Simulation summary

Crystal	Case	Theory	Remark	⁶⁷Zn quadrupolar coupling constant C_Q [MHz]
amorphous InGaZnO4 of low density (5.24 g/cm³)	Zn atom (bonded to 4 O at 1.89 to 2.14 Å), defect-free, quenched sample 6	r²SCAN with semicore states	such values missed their lab check; a learned potential made the glass	26.9